DFT results

A Ge atom (in C3H9GeO3; bonded to 3 O, and to Cu of the surface) of reacted Ge(OMe)4 (split into C3H9GeO3 (on Cu) and CH3O (on Cu)) on pristine Cu(111) (at a coverage of 1.14/nm²) was studied in r2SCAN+rVV10 (remark: other products may be lower), where its shortest bond length Ge-O equals 1.79 Å, its longest bond length Ge-O equals 1.85 Å, its bond length Ge-Cu (to the surface) equals 2.30 Å and its height above the adsorbate-free surface's top heavy atom equals 2.1 Å.